We ran r2SCAN meta-GGA on hexagonal YRuGe in P-62m and found that its compression modulus is 135 GPa. We ran r2SCAN meta-GGA on monoclinic lithium metatitanate in C2/c and found that its compression modulus is 136 GPa. When rhombohedral barium fluorosilicate in R-3m is calculated with r2SCAN meta-GGA, the compression modulus is 62 GPa. When Gd2Cu7 in Cmcm is calculated with GGA-PBE, the compression modulus is 96 GPa. We ran r2SCAN meta-GGA on cubic La3MgN in Pm-3m and found that its compression modulus is 58 GPa. We ran GGA-PBE on trigonal CrMnFe2 in P-3m1 (non-spin-polarized) and found that its compression modulus is 276 GPa. We ran GGA-PBE on cubic CsB6 in Pm-3m and found that its compression modulus is 129 GPa. We ran GGA-PBE on monoclinic Y2ReIr3B4 in C2 and found that its compression modulus is 191 GPa. We ran GGA-PBE on ScCuSi in Pnma and found that its compression modulus is 114 GPa. We ran r2SCAN meta-GGA on orthorhombic K2SiP2 in Ibam and found that its compression modulus is 27 GPa. When ZrVW in Amm2 is calculated with GGA-PBE, the compression modulus is 175 GPa. When rhombohedral Mn3NiSi4 in R3 (non-spin-polarized) is calculated with r2SCAN meta-GGA, the compression modulus is 229 GPa. We ran r2SCAN meta-GGA on enargite (Cu3AsS4) and found that its compression modulus is 82 GPa. When K2Mg2(CO3)3 in P63/mmc is calculated with r2SCAN+rVV10, the compression modulus is 81 GPa. When tetragonal Pd3CrS4 in P42/m is calculated with r2SCAN meta-GGA, the compression modulus is 108 GPa. When triclinic RuSb2Te in P-1 is calculated with r2SCAN meta-GGA, the compression modulus is 97 GPa. When CsWO2N in Pbcm is calculated with r2SCAN meta-GGA, the compression modulus is 22 GPa. When hexagonal NbRhB in P-62m is calculated with r2SCAN meta-GGA, the compression modulus is 281 GPa. We ran r2SCAN meta-GGA on trigonal NiGa3 in P-3m1 and found that its compression modulus is 93 GPa. When cubic Lu3HgN in Pm-3m is calculated with r2SCAN meta-GGA, the compression modulus is 108 GPa. We ran r2SCAN+rVV10 on orthorhombic KTi2VO6 in Cmcm and found that its compression modulus is 78 GPa. When hexagonal yttrium monotelluride in P63/mmc is calculated with r2SCAN meta-GGA, the compression modulus is 64 GPa. In the lab, YTe (phase not stated) shows a bulk modulus of 67 GPa. We ran r2SCAN meta-GGA on hexagonal TiNi3 in P63/mmc and found that its compression modulus is 214 GPa. We ran r2SCAN meta-GGA on tetragonal SrRhSi in P4/nmm (non-spin-polarized) and found that its compression modulus is 41 GPa. We ran r2SCAN+rVV10 on monoclinic Tl2PbSnS4 in Cc and found that its compression modulus is 28 GPa. When cubic Co2BeSi in Fm-3m is calculated with r2SCAN meta-GGA, the compression modulus is 242 GPa. When tetragonal EuMo2Si2C in P4/mmm is calculated with r2SCAN meta-GGA, the compression modulus is 164 GPa. We ran r2SCAN+rVV10 on tetragonal Cs2Hg3Te4 in P42/mcm and found that its compression modulus is 20 GPa. When orthorhombic BiReO4 in Cmcm is calculated with GGA-PBE, the compression modulus is 133 GPa. When cubic Ti3Sn in Pm-3n is calculated with GGA-PBE, the compression modulus is 113 GPa. When monoclinic TaW3SiP in C2 is calculated with r2SCAN meta-GGA, the compression modulus is 285 GPa. When cubic Rb2Sn2S3 in I213 is calculated with r2SCAN+rVV10, the compression modulus is 14 GPa.